{"formula": "Y2Pt4AuGa3", "sg": "P-4m2", "xc": "r²SCAN", "density [g cm⁻³]": 12.2}
{"formula": "Ca2Ge2Bi", "sg": "Cmmm", "xc": "r2SCAN+rVV10", "remark": "elastically unstable", "density [g cm⁻³]": 5.63}
{"formula": "Sr4Ru4O11", "sg": "Pm", "xc": "r²SCAN", "density [g cm⁻³]": 6.36}
{"formula": "CoLaCa", "sg": "P-3m1", "xc": "r²SCAN", "density [g cm⁻³]": 4.08}
{"formula": "NH4Fe(HCO2)Cl2", "sg": "C2/c", "xc": "r2SCAN+U+rVV10", "density [g cm⁻³]": 2.22}
{"formula": "Zn2AuMn", "sg": "Fm-3m", "xc": "r²SCAN", "remark": "elastically unstable", "density [g cm⁻³]": 10.7}
{"formula": "Hf2ZnNaF11", "sg": "C2/m", "xc": "r²SCAN", "density [g cm⁻³]": 5.17}
{"formula": "Zn6PtPdBa2", "sg": "Fm-3m", "xc": "r²SCAN", "density [g cm⁻³]": 6.88}